Computed values

bare W(110), reaction Hf(NEtMe)4 → Hf(NEtMe)3* + NEtMe* (Hf(NEtMe)4 = tetrakis(ethylmethylamido)hafnium) at a full inhibitor layer of acetylacetone (enol) (bound by Hacac → C5H7O2* + ½ H2; 2.7 per nm²), 1.48 nm² cell by rev-vdW-DF2//r2SCAN+rVV10 (remark: not checked against measurements; from a constrained structure, not a true saddle) -> saddle-point energy relative to the isolated reactants 5.64 eV, activation barrier relative to the adsorbed state 6.39 eV, ΔE_TS, inhibited minus uninhibited surface, each at its best site 8.35 eV
amorphous SiO2 film surface with an areal OH density of 4.1/nm², reaction O-H* + Ru(EtCp)(NC4H4) → O-Ru(NC4H4)* + EtCpH (Ru(EtCp)(NC4H4) = (ethylcyclopentadienyl)(pyrrolyl)ruthenium), A = 1.45 nm² per cell by rev-vdW-DF2//r2SCAN+rVV10 (remark: r2SCAN+rVV10 missed its lab check on barriers; a lower path may exist; one patch of a glass that a learned potential made; the reference surface relaxed to a lower form; the slab has a lower form) -> saddle-point energy relative to the isolated reactants 0.40 eV
model Ru native oxide: disordered RuO2 overlayer on Ru(0001), 3.8 OH per nm², reaction MoOF4 → MoOF3* + F*, A = 1.57 nm² per cell by r2SCAN+rVV10 (remark: this method missed its lab check on barriers; a structure isn't fully relaxed; one patch of a glass that a learned potential made) -> saddle-point energy relative to the isolated reactants -1.13 eV
carbon-doped oxide (SiCOH) with two CH3 for every three Si (amorphous Si27C18O45H54 model), reaction Si-CH3 + HF → Si-F + CH4 of one molecule with one Si-CH3 bond, site selected as typical, Si–C distance 1.83 Å, first shell of 3 O and 1 C for the attacked Si, 3 H and 1 Si for the leaving C, Si–C–neighbor angles 108°, 111°, 113° by rev-vdW-DF2 on r2SCAN+rVV10 geometries (remark: barely checked against measurements; the glass is a bond-switching model; probably about 0.2 eV too low, to judge by coupled cluster on molecules) -> E(TS) − E(free molecule) − E(empty glass) 1.47 eV, activation energy relative to the molecule's lowest-energy state next to the bond 1.81 eV
amorphous Al2O3 film surface with an areal OH density of 7.2/nm², reaction O-H* + MoCl5 → O-MoCl4* + HCl at a full inhibitor layer of 1-octanethiol (bound by OctSH + OH* → C8H17S* + H2O; 4.5 per nm²), A = 1.11 nm² per cell by HSE06-D3(BJ)//r2SCAN+rVV10 (remark: not checked against measurements; a higher saddle may lie on the way; from a constrained structure, not a true saddle; its electronic state is in doubt; one patch of a glass that a learned potential made; the slab has a lower form) -> saddle-point energy relative to the isolated reactants 1.74 eV, activation barrier relative to the adsorbed state 2.28 eV, ΔE_TS, inhibited minus uninhibited surface, each at its best site 3.18 eV
hydroxylated monoclinic ZrO2(-111), with 4.5 bridging OH per nm², reaction O-H* + Hf(NMe2)4 → O-Hf(NMe2)3* + HNMe2 (Hf(NMe2)4 = tetrakis(dimethylamido)hafnium) at a full inhibitor layer of butylphosphonic acid (bound by BuPO3H2 + OH* → PC4H10O3* + H2O; 4.5 per nm²), 1.33 nm² cell by HSE06-D3(BJ)//r2SCAN+rVV10 (remark: not checked against measurements; from a constrained structure, not a true saddle; the reference layer relaxed to a lower form) -> saddle-point energy relative to the isolated reactants 10.51 eV, activation barrier relative to the adsorbed state 11.25 eV, ΔE_TS, inhibited minus uninhibited surface, each at its best site 13.22 eV
a-Si3N4 surface bearing 4.3 NH2 groups and 4.3 NH groups per nm², reaction [CH3O3S]* + Hf(NMe2)4 → NMe2* + [CH3O3S]Hf(NMe2)3 (Hf(NMe2)4 = tetrakis(dimethylamido)hafnium) at a full inhibitor layer of methanesulfonic acid (bound by MeSO3H + NH2* → CH3SO3* + NH3; 3.4 per nm²), A = 1.16 nm² per cell by HSE06-D3(BJ)//r2SCAN+rVV10 (remark: not checked against measurements; a higher saddle may lie on the way; an unconfirmed saddle; its edge-sharing tetrahedra may be unusually reactive; one patch of a glass that a learned potential made; the slab has a lower form) -> saddle-point energy relative to the isolated reactants 2.97 eV, activation barrier relative to the adsorbed state 3.82 eV
bare (100) face of TiN, reaction [C4H9S]* + MoCl5 → Cl* + [C4H9S]MoCl4 at a full inhibitor layer of butanethiol (bound by BuSH → C4H9S* + ½ H2; 5.6 per nm²), less one molecule per cell,, A = 1.78 nm² per cell by rev-vdW-DF2//r2SCAN+rVV10 (remark: not checked against measurements; from a constrained structure, not a true saddle; the reference layer relaxed to a lower form; the top may be a constrained point on the way into the layer) -> saddle-point energy relative to the isolated reactants -0.04 eV